{"compound": "ScInSe2", "space_group": "R-3m", "method": "HSE06", "computed band gap [eV]": 0.5}
{"compound": "BaLaTi2O5N", "space_group": "P1", "method": "r2SCAN", "computed band gap [eV]": 2.0}
{"compound": "beryllium diboride", "space_group": "F-43m", "method": "an optimally tuned hybrid", "computed band gap [eV]": 1.4}
{"compound": "lithium borocarbide", "space_group": "P63/mmc", "method": "HSE06", "computed band gap [eV]": 1.6}
{"compound": "xenon dichloride", "space_group": "I4/mmm", "method": "HSE06", "computed band gap [eV]": 4.4}
{"compound": "rhombohedral lanthanum oxyfluoride", "method": "HSE06", "computed band gap [eV]": 5.8}
{"compound": "HgTaO3", "space_group": "P41212", "method": "HSE06", "computed band gap [eV]": 4.0}
{"compound": "Zr3SnO8", "space_group": "P2", "method": "G0W0 with spin-orbit coupling", "computed band gap [eV]": 5.7}
{"compound": "LiMgTi2TaC2O3", "space_group": "P21/m", "method": "r2SCAN", "computed band gap [eV]": 0.0}
{"compound": "TiNb2SbTe6", "space_group": "Fmm2", "method": "r²SCAN+rVV10", "computed band gap [eV]": 0.6}
{"compound": "ErInO3", "space_group": "R3c", "method": "HSE06", "remark": "4f levels left out", "computed band gap [eV]": 4.2}
{"compound": "Cd4SiAs4", "space_group": "P21", "method": "HSE06", "computed band gap [eV]": 0.5}
{"compound": "Na8Li(CN2)3(N3)3", "space_group": "R3m", "method": "HSE06", "computed band gap [eV]": 4.2}
{"compound": "Cs2I4O11", "space_group": "P21", "method": "HSE06", "computed band gap [eV]": 4.6}
{"compound": "Zr5RuSb3", "space_group": "P63/mcm", "method": "r2SCAN", "computed band gap [eV]": 0.0}
{"compound": "Cs2KCrF6", "space_group": "Fm-3m", "method": "HSE06", "computed band gap [eV]": 6.0}
{"compound": "Ba3SnS", "space_group": "Pnma", "method": "HSE06", "computed band gap [eV]": 1.1}
{"compound": "Cs3WO3N", "space_group": "P213", "method": "r2SCAN", "computed band gap [eV]": 3.8}
{"compound": "Cd2PCl", "space_group": "I-42d", "method": "HSE06", "computed band gap [eV]": 1.9}
{"compound": "InAlTe2", "space_group": "I-42d", "method": "HSE06", "computed band gap [eV]": 1.6}
{"compound": "AgMg2AlTe4", "space_group": "I-4", "method": "r²SCAN+rVV10", "computed band gap [eV]": 2.2}
{"compound": "KMg2BiSe", "space_group": "P21/c", "method": "HSE06", "computed band gap [eV]": 1.3}
{"compound": "β-boron oxide", "method": "DD-RSH-CAM", "computed band gap [eV]": 13.0, "measured": "B2O3 (phase not stated): band gap 9.0 eV"}
{"compound": "HgIn2Te3Se", "space_group": "P212121", "method": "G0W0 with spin-orbit coupling", "computed band gap [eV]": 0.9}